{"formula": "CaPd4Zn2", "sg": "Fmmm", "xc": "r2SCAN meta-GGA", "interband ε2 (3 eV)": 10, "interband ε2 (5 eV)": 4.7}
{"formula": "Ca2MgZn2", "sg": "C2/c", "xc": "r2SCAN meta-GGA", "interband ε2 (0.5 eV)": 113, "interband ε2 (0.75 eV)": 69, "interband ε2 (1 eV)": 40, "interband ε2 (1.25 eV)": 24, "interband ε2 (1.5 eV)": 15, "interband ε2 (2 eV)": 6.8}
{"formula": "Cs2RbTl2Br7", "sg": "I4/mmm", "xc": "r2SCAN+rVV10", "interband ε2 (3 eV)": 1.1, "interband ε2 (5 eV)": 0.75}
{"formula": "BaMgPt", "sg": "P4/nmm", "xc": "r2SCAN meta-GGA", "interband ε2 (0.5 eV)": 33, "interband ε2 (0.75 eV)": 31, "interband ε2 (1 eV)": 43, "interband ε2 (1.25 eV)": 33, "interband ε2 (1.5 eV)": 19, "interband ε2 (2 eV)": 11}
{"formula": "Pd7Bi3", "sg": "C2/m", "xc": "r2SCAN meta-GGA", "interband ε2 (3 eV)": 11, "interband ε2 (5 eV)": 7.4}
{"formula": "Y3Pd8Ag", "sg": "R3m", "xc": "r2SCAN meta-GGA", "interband ε2 (0.5 eV)": 79, "interband ε2 (0.75 eV)": 63, "interband ε2 (1 eV)": 37, "interband ε2 (1.25 eV)": 30, "interband ε2 (1.5 eV)": 21, "interband ε2 (2 eV)": 22}
{"formula": "Ba2Au6Ge", "sg": "P-3m1", "xc": "r2SCAN meta-GGA", "interband ε2 (0.5 eV)": 63, "interband ε2 (0.75 eV)": 38, "interband ε2 (1 eV)": 31, "interband ε2 (1.25 eV)": 26, "interband ε2 (1.5 eV)": 21, "interband ε2 (2 eV)": 17}
{"formula": "Sr5MgAg2", "sg": "I4/mcm", "xc": "r2SCAN meta-GGA", "interband ε2 (0.5 eV)": 74, "interband ε2 (0.75 eV)": 51, "interband ε2 (1 eV)": 29, "interband ε2 (1.25 eV)": 18, "interband ε2 (1.5 eV)": 14, "interband ε2 (2 eV)": 6.1}